DFT-HSE06 run on Mg3Zn4O7 (space group C2/m), neutral Zn-on-Mg antisite (site 1 of 2), 28-atom cell finished: theoretical largest gap near EF = 3.727 eV, theoretical energy gap between occupied and unoccupied states = 3.727 eV
DFT-PBEsol run on CoAu2Zn5, slab cut parallel to the (100) plane, thickness: approx. 8 Å, indexing: ordered cell finished: a-axis lattice constant = 3.937 angstrom, lattice parameter b = 14.37 angstrom, nearest-neighbor distance averaged over all atoms = 2.504 angstrom, separation of the outermost nuclei along the surface normal = 6.133 angstrom
HISS run on Na2PtSe2 (space group Cmc21) finished: theoretical direct band gap = 2.931 eV
rVV10 run on InGaSe3 (space group Cmc21, no. 36) finished: frequency of the lowest Γ-point optical mode (negative values denote imaginary frequencies) = 29.28 cm⁻¹
PET-MAD-S 1.6 (machine-learned potential) run on AgZn5Ga4 (space group R-3m, no. 166), neutral Ag-site vacancy, 40-atom simulation cell, with respect to the elemental phases finished: formation energy E_f = 0.74 eV
DFT-PBEsol run on LaY3As4 (space group Cmmm, no. 65), neutral native As interstitial, 48 atoms per supercell finished: electronic DOS in a window of about ±0.4 eV centered on the Fermi energy = 0.174 states/eV per atom
DFT-PBEsol run on Fe3CoPt4 (space group P4/mmm, no. 123) finished: volume = 13.3 Å3/atom
r2SCAN+SOC run on Pt2AgTe3 (space group P-3m1), (0001) surface, 10.3 Å film (remark: doubtful: it includes the strain energy of another functional's geometry) finished: surface energy γ = 0.17 J/m^2